First-principles data

DFT (r2SCAN) gives a Zn atom (neighbours O at 1.92, 1.94, 2.01 and 2.02 Å; nearest metal Zn at 2.74 Å) in Ga-Zn-O in the amorphous phase (Ga:Zn at. ratio 1:2) (no defects, quench #1) (remark: not checked against measurements; a learned potential made the glass) a Zn 1s BE shift (initial state only) vs. mean Zn BE of the defect-free film of 0.37 eV.

optB88-vdW//rev-vdW-DF2 predicts that EtCpH adsorbed on Ir(211) (EtCpH: 1-ethylcyclopentadiene) (remark: the same calculation in rev-vdW-DF2 missed its lab check on binding energies) has a G_ads (harmonic), 10 Pa, 200 °C of -1.93 eV, a G_ads (harmonic), 10 Pa, 300 °C of -1.63 eV and a G_ads (harmonic), 10 Pa, 400 °C of -1.33 eV.

transition-state theory on ωB97M(2)//PBE0-D3(BJ) predicts that the gas-phase reaction Zr(NEt2)(OMe)3 → ZrH(OMe)3 + EtN=CHMe (remark: not checked against measurements; the saddle lies below the separated products) has a log10 k_uni (s⁻¹) in the high-pressure limit at 200 °C of -5.1, a log10 k_uni (s⁻¹) in the high-pressure limit at 300 °C of -1.9 and a log10 k_uni (s⁻¹) in the high-pressure limit at 400 °C of 0.3.

DFT (r2SCAN) predicts that a free-standing 1.64 nm diameter [100] nanowire of TaAs (space group I41md) (42 atoms per repeat, as Ta21As21) has a broken-bond fraction of the ideal bulk-truncated structure (bulk bonds ≤ 3.13 Å) of 14 % and a ratio of undercoordinated to total atoms Nuc/N_tot for the ideal bulk truncation of 40 %.

HSE06+rVV10 on r2SCAN+rVV10 geometries predicts that 1H-WSe2 monolayer, free-standing, with one top-side Se point vacancy and one Li atom (relaxed adsorption geometry, approach from above, periodic sheet of 80 atoms) has an absolute HOMO level on the vacuum scale, atom side of -4.75 eV and a LUMO energy relative to the vacuum level on the atom's side of -3.66 eV.

hybrid DFT (HSE06) gives Cu_i in monoclinic hafnium(IV) oxide (lowest-energy structure taken separately for each charge) (remark: not checked against measurements) a formation energy change ΔE_form at the VBM for defect charge +1 and a -1.5% hydrostatic change in cell volume of 110 meV, a formation energy change ΔE_form at the VBM for defect charge +1 and a +1.5% hydrostatic change in cell volume of -126 meV, a strain-induced shift in formation energy under -2% in-plane biaxial strain on (001), q = +1, EF = E_VBM of 145 meV, a strain-induced shift in formation energy under +2% in-plane biaxial strain on (001), q = +1, EF = E_VBM of -216 meV, a change in defect formation energy at -1% strain under uniaxial stress along [100], charge state +1, Fermi level at the VBM of 10 meV and a change in defect formation energy at +1% strain under uniaxial stress along [100], charge state +1, Fermi level at the VBM of -12 meV.

HSE06 ΔSCF on r2SCAN+rVV10 geometries gives a Si atom (bonded to 2 H and 2 N, and to Si of the surface) of intact adsorbed SiH2(NMe2)2 on clean Si(100)-p(2×2) surface with asymmetric dimers (0.85 nm⁻² coverage) (remark: not checked against measurements; partly dissociated, with a bond stretched by over 18%) a core-level Si 2p3/2 binding-energy shift (relative to Si bonded to 2 H and 2 N in gaseous SiH2(NMe2)2) of -0.70 eV.

rev-vdW-DF2//r2SCAN+rVV10 gives the reaction O(g) → O(surface) on clean Ru(10-10) surface after uptake of 17.4 O atoms/nm² (0.92 nm² surface cell) (remark: r2SCAN+rVV10 missed its lab check; a rebuilt layer, which a real surface needn't reach; r2SCAN+rVV10's magnetism here may be an artefact) an average reaction energy from zero to this coverage of -5.17 eV.